crystal & case & theory & remark & infrared band strength per cell, summed over the two in-plane axes [km/mol] \\
\hline
trimethylsilylated α-cristobalite SiO$_2$(101) (2.4 OSiMe3/nm², 2.4 OH/nm²) & band of the umbrella of CH3 bonded to Si (5 modes per cell) at the reacting site after the step O-H* + SiMe3(NMe2) → O-SiMe3* + HNMe2, lateral cell size 1.6 nm² & GGA-PBEsol & not checked against measurements; one of several forms of this termination; the product may have lower forms; rough, from few k-points & 190 \\